DFT results

Compound, System, Theory, Remark, Result
amorphous indium gallium zinc oxide with an atomic ratio of In:Ga:Zn = 1:3:2, "Zn atom (neighbours O at 1.88, 2.02 and 2.27 Å; H at 1.57 Å; nearest metal Zn at 3.11 Å; 1.57 Å from the defect) at an O vacancy holding two H (charge 0; as two H on metals; the missing O was bonded to 1 Ga and 3 Zn; nearest metals Ga at 1.8 Å, Zn at 2.0 Å, Zn at 2.2 Å, Zn at 2.2 Å and Ga at 3.0 Å)", r²SCAN, not checked against measurements; a learned potential made the glass; with the core hole its sign may differ, initial-state Zn 1s core-level shift (CLS) from the mean Zn binding energy in the defect-free film 0.70 eV; initial-state Zn 1s core-level shift (CLS) from the same atom's binding energy in the pristine structure 1.22 eV
N occupying the oxygen site in amorphous 2:1:2 In-Ga-Zn oxide, "on a threefold O site with Ga (1.82, 1.85 Å) and Zn (1.98 Å) neighbors in the defect-free host, Fermi energy at the conduction band edge, with respect to ½N2 and ½O2", r²SCAN, "a learned potential made the glass; not checked against measurements, and a related check on crystals missed; a single hole may be bound too weakly; one site in one model", E^f (q = 0) 4.51 eV
gas-phase reaction BCl2(NHEt) → BCl2 + NHEt, -, CCSD(T)//PBE0-D3(BJ), not checked against measurements, bond dissociation enthalpy at 298 K 545.3 kJ/mol
bare Cu(111) surface, "reaction Ru(tmm)(CO)3 → Ru(tmm)(CO)2* + CO* (Ru(tmm)(CO)3 = tricarbonyl(trimethylenemethane)ruthenium) at a full inhibitor layer of ethanol (bound by EtOH → C2H5O* + ½ H2; 4.7 per nm²), 1.48 nm² slab cell, gas phase at 10 Pa", transition-state theory on r2SCAN+rVV10, "not checked against measurements; the inhibitors move aside, over an unknown barrier; the top may be a constrained point on the way into the layer; with estimated vibrations", "Arrhenius parameter Ea for the rate constant from the adsorbed state at 250 °C 0.97 eV; log10 of the pre-exponential factor for the reaction from the adsorbed state in s⁻¹ at 250 °C 13.0; base-10 logarithm of the unimolecular rate constant from the adsorbed state in s⁻¹ at 250 °C 3.7; log10 of the backward rate constant (s⁻¹) at 250 °C 8.2; lg(rf / s⁻¹) per site, reverse reaction excluded, T = 250 °C -7.0"
Cu substituting for Ru at the Σ3 (112)[1-10] symmetric tilt grain boundary in CsCl-type RuAl, 1.15 solute atoms per nm², r2SCAN + Landauer transport, this method missed its lab check on pure metals' clean boundaries; may not be converged, RA_doped − RA_clean 0.127 fΩ m²; RA product 0.782 fΩ m²; average electron reflection coefficient 51.6 %; Landauer G/A 0.6592 ×10¹⁵ S/m²
ZrF4⁻ formation by DEA to ZrF4·THF with loss of THF in the gas phase, thf: tetrahydrofuran, ωB97M-V//ωB97X-D3(BJ), not checked against measurements, "Eth (thermochemical, 0 K) 0.45 eV"
gaseous W(CO)2(NO), name: dicarbonyl(nitrosyl)tungsten, ωB97M-V//ωB97X-D3(BJ), a ground state's spin is unsure; spin-contaminated, weight of O-centered 2p orbitals in the relaxed anion's excess-electron orbital 26 %; weight of W-centered 5d orbitals in the relaxed anion's excess-electron orbital 25 %; weight of N-centered 2p orbitals in the relaxed anion's excess-electron orbital 19 %; weight of W-centered 6s orbitals in the relaxed anion's excess-electron orbital 11 %; weight of C-centered 2p orbitals in the relaxed anion's excess-electron orbital 6 %; weight of C-centered 2s orbitals in the relaxed anion's excess-electron orbital 4 %
gas-phase dissociative electron attachment e⁻ + SeH(iPr) → SeH⁻ + iPr, -, CCSD(T)//ωB97X-D3(BJ), not checked against measurements, "Eth (thermochemical, 0 K) 0.46 eV"
a-InGaZnO4 at a low density of 4.75 g/cm³, "O atom (bonded to 2 In and 2 Zn; 3.55 Å from the defect) at an O vacancy (charge +2; the missing O was bonded to 1 In, 1 Ga and 1 Zn; nearest metals Zn at 2.3 Å, In at 3.3 Å, Ga at 3.3 Å and In at 3.6 Å)", HSE06 on r2SCAN geometries, such values missed their lab check; a learned potential made the glass, NQCC C_Q for ¹⁷O -1.57 MHz
gaseous CH2ClCH2Cl, "name: 1,2-dichloroethane", CCSD(T)//ωB97X-D3(BJ), -, first vertical ionization energy 11.29 eV; IP_ad 10.69 eV
gaseous Nb(vinyl)Cl4, name: tetrachloro(vinyl)niobium, binary-encounter-Bethe (BEB) theory on Hartree-Fock orbitals with an ωB97M-V threshold, not checked against measurements; Hartree-Fock's electronic state may differ from DFT's, total cross section for ionization by electron impact at 100 eV 19.5 Å²; total cross section for ionization by electron impact at 200 eV 15.4 Å²; total cross section for ionization by electron impact at 500 eV 8.93 Å²; total cross section for ionization by electron impact at 1000 eV 5.39 Å²
alpha-aluminum(III) oxide, "(C_O + Va_O) complex, charge 0, C1 symmetry, local vibrational mode: the 2nd highest of 2, mainly a stretch of Al-C", r²SCAN, "its lab check passed, but had no case like this; may lie within the host's longitudinal optical band", vibrational frequency in the harmonic approximation 894 1/cm
amorphous indium gallium zinc oxide with an atomic ratio of In:Ga:Zn = 5:1:6, "In atom (with a share of the trapped electrons; neighbours O at 2.10, 2.23, 2.31 and 2.47 Å; nearest metal Zn at 2.65 Å; 2.6 Å from the defect) at interstitial H (charge -1; as a hydroxyl; nearest metals Zn at 2.5 Å, In at 2.6 Å, In at 2.6 Å, Ga at 2.7 Å and Zn at 2.9 Å)", r²SCAN, "such values missed their lab check, which had only other elements; a learned potential made the glass; it may ionize in a larger cell; metals trap two of the electrons, and in HSE06 such forms are almost never as stable as charge +1", indium-115 quadrupolar coupling C_Q -376 MHz; EFG tensor asymmetry 0.31
(2×1)-reconstructed Si(100) surface with each dimer atom capped by a single F, "etch step (*O)(*Si)(*SiF)SiF + HF(g) → (*O)(*Si)SiF2 + *SiHF (HF breaking the Si-Si dimer bond; O inserted in one of its back bonds), in-plane cell area of 1.18 nm²", HSE06-D3(BJ)//r2SCAN+rVV10 with a ωB97M-V cluster correction, not checked against measurements, adsorption energy ΔE_ads of the unreacted species (more negative = more strongly bound) -0.32 eV; E(product) − E(separated reactants) -2.02 eV
Si dangling-bond defect of the N_2O≡Si type near the interface of Si2N2O on Si(001), "3.4 Å into the amorphous Si2N2O from interface 2, total charge 0, reaction: Si-H + NH3 → Si-NH2 + H2", HSE06 + transition-state theory with a kT/h prefactor, one path at one site in one model; the bonds that change differ from those named; not checked against measurements, "lg(kf/s⁻¹), ZPE-corrected, at 125 °C -16.1; lg(kf/s⁻¹), ZPE-corrected, at 400 °C -4.0; log10 of the ZPE-corrected reverse rate constant in s⁻¹ at 125 °C 0.9; log10 of the ZPE-corrected reverse rate constant in s⁻¹ at 400 °C 6.0"
"silanol-terminated alpha-quartz SiO2 (0001) surface, 9.7 OH nm⁻², all geminal", "etch step (*O)2Si(OH)2 + FNO(g) → (*O)2SiF(OH) + OH(NO)(g) (FNO replacing OH), cell area 1.44 nm²", RPBE//r2SCAN+rVV10, r2SCAN+rVV10 missed its lab check on barriers; a lower path may exist, "Ea from the adsorbed state 0.82 eV; transition-state energy relative to the separated reactants 0.91 eV; energy barrier of the back reaction from the adsorbed products 1.15 eV; effective activation energy Ea,eff (largest uphill climb from any state to a later one, desorption included) 0.91 eV"